DFT results

ScZrNi4Al2 (space group P-6m2, #187) by TM -> cell volume per atom 14 Å³/atom